Simulation summary

According to r2SCAN, O vacancy decorated with 2 F atoms near the amorphous ZrO2/amorphous Al2O3 interface (0.1 Å from interface 1 on the amorphous Al2O3 side) (remark: one site in one model; one charge is only metastable; the glass itself may hold the carrier; a nearby site is lower; a lower state of another sort isn't counted; includes a wider rearrangement of the stack; involves a charge at which the stack's own anions bond to each other; its depth differs with its charge; the same calculation in HSE06 missed its lab check) has a defect level (+2/+1) above EV of a-ZrO2 of -0.01 eV.